Calculations on a free-standing 2D crystal of ZrTiSeS3O2 with PBEsol (remark: doubtful: the cell and its end members may not have kept one structure) yield an enthalpy of mixing from the two-dimensional end members ZrTiSeS5 and ZrTiSeO5 of the same structure type of 151.0 meV atom⁻¹.